DFT results

At the HISS level, As on Si's site next to Cl on C's site in 4H-SiC (P63mc) (on the hexagonal site of C and the hexagonal site of Si, net spin 0 μB at charge +2 and 1 μB at charge +1, in a metastable form at charge +2) (remark: depends on the cell's size; from an extrapolated curve; such barriers missed their lab check, and real ones can be far lower) shows a classical capture barrier from the configuration-coordinate curves (hole capture at charge +1) of 1.60 eV.